Simulation summary

TaRuIrAl (Pmmm) by DFT-r2SCAN -> atomic volume 15 Å³ per atom
Gd4O4SeS (C2/m, No. 12) by PBEsol+SOC -> maximum site-projected spin moment 6.736 Bohr magnetons, maximum absolute m_orb over all atomic sites 0.020 Bohr magnetons
Au2InAlS2Se2 (C2, No. 5), -2% biaxial strain in the (010) plane by DFT-PBEsol -> mean clamped-ion dielectric constant 8.581, zero-frequency electronic refractive index (directional average) 2.929
SrNiBr6 (R-3m) by SCAN -> heat of formation -1.2 eV atom⁻¹
intermetallic TaW3Mo4 (Pmmm, No. 47), -1.5% biaxial strain in the (100) plane by DFT-HSE06 -> theoretical Eg 0.0 eV
LiCa2NTe (P4/mmm) by DFT-PBEsol (remark: doubtful: the gap is so narrow that the bands may be inverted) -> directionally averaged hole effective mass (harmonic mean) 0.303 m_e
Hf2GeN (P6_3/mmc, No. 194) by DFT-r2SCAN -> atomic volume 15 Å³ per atom
cadmium indium aluminum telluride CdInAlTe4 (I-4, No. 82), on the lattice of ZnInAlTe4 by SCAN -> theoretical Eg 1.4 eV
Hg3ZnSe4 (R3m) by r2SCANh -> theoretical Eg^dir 0.194 eV
Ag2SbS3 (Imm2, No. 44) by DFT-HSE06 (remark: doubtful: it relaxed to a cell whose proportions differ from the given one's by over 8%) -> density of states N(E) averaged over approximately EF ± 0.2 eV 0.073 states/eV per atom, G_VRH 14.86 GPa, E_VRH 39.94 GPa, Poisson's ratio (Voigt–Reuss–Hill average) 0.344, longitudinal wave speed cL in a polycrystal 3.599 km/s, aggregate shear-wave velocity VS 1.755 km/s
TaNb2S2Se4 (P3m1, No. 156) by DFT-PBEsol (remark: doubtful: it includes the strain energy of another functional's geometry) -> heat of formation -0.9 eV atom⁻¹
Ag5H4F (C2/m, No. 12) by DFT-r2SCAN -> average distance from the Ag site to its 6 nearest neighbors 2.291 Å
magnesium cadmium oxide MgCdO2 (I-42d, No. 122) by DFT-PBEsol (remark: without LO-TO splitting) -> highest Γ-point phonon frequency 539 cm^-1
InGa4AlSb6 (P3m1) by DFT-r2SCAN (remark: doubtful) -> phonon thermal conductivity along the c-axis at 300 K 9.951 W m-1 K-1
niobium tungsten sulfide NbWS4 (Amm2, No. 38) by r2SCAN+D3(BJ) -> heat of formation -1.1 eV atom⁻¹
Zn5STe4 (R3m, No. 160), +2.25% shear strain between [11-20] and [0001] by DFT-HSE06 (remark: without LO-TO splitting) -> highest Γ-point phonon frequency 305 cm^-1